We ran r²SCAN on Sb on Al's site in InAlP2 (P-4m2) and found that its nearest-neighbour distance dNN of Sb (neighbour: P), charge -1 is 2.59 Å and its Sb off-site displacement, q = -1 is 0.66 Å.